Task: estimate the GGA-PBEsol result for the CuGeZr (001) surface in P4/nmm, No. 129 (20.0 Å film).
Answer: E_surf 2.07 J/m²

Task: estimate the r²SCAN result for the (110) surface of Ra2YMoO6 in Fm-3m (6.0 Å film).
Answer: E_surf 1.25 J/m²